Computed values

Q: What does r²SCAN+U give for Na4NiTeO6 (P-1, #2) (at 600 K)?
A: The frequency ω at which the normalized cumulative κ_L of 100 nm grains reaches 50% is 80 cm-1 and the frequency ω at which the normalized cumulative κ_L of 100 nm grains reaches 90% is 272 cm-1.

Task: estimate the DFT (r2SCAN) result for CaAlH5 (calcium aluminum hydride) (P2_1/c, #14) (at 600 K).
Answer: κ_L along a 2.8 W/(m K), lattice thermal conductivity along the b axis 2.7 W/(m K) and lattice thermal conductivity along the c axis 3.2 W/(m K)

Q: What does r²SCAN with spin–orbit coupling give for p-type carriers in Cu3ScS3 (copper scandium sulfide) (R-3, #148) (remark: The undoped crystal's own electrons and holes change the coefficient by 10 μV/K or more up to 10¹⁸ per cm³ at 900 K, and the second set's often at heavier doping and lower temperature too. Those values hang on the gap, and on giving electrons and holes the same relaxation time. r2SCAN usually makes a gap too narrow. HSE06 gives these bands a gap of 1.95 eV)?
A: The largest ratio of power factor to scattering time at 300 K is 15 ×10¹⁰ W/(m K² s), the largest ratio of power factor to scattering time at 600 K is 42 ×10¹⁰ W/(m K² s) and the largest ratio of power factor to scattering time at 900 K is 62 ×10¹⁰ W/(m K² s).

Q: What does DFT (r2SCAN) give for YGe2 (yttrium germanide) (Cmmm, #65)?
A: The yttrium phonon band centre is 130 cm-1 and the germanium phonon band centre is 138 cm-1.